Calculated properties

With HSE06, we obtain for EuCa2SnPb3 (space group C2/c, no. 15) a calculated E_gap of 0.00 eV.
Calculations on a (010) slab of HfTiBi (space group Pnma, no. 62) (7.6 Å slab) with r²SCAN yield an E_surf of 1.58 J m⁻².
With HSE06, we obtain for a (010) slab of HgTl2SnI4 (space group C2/m, no. 12) (4.6 Å slab) an electron affinity of 2.92 eV.
Calculations on a neutral P vacancy in CaNi4AsP2 (space group P4/mmm) (32-atom cell) with GGA-PBEsol yield a DOS within ~0.4 eV of E_F of 0.612 states/eV per atom.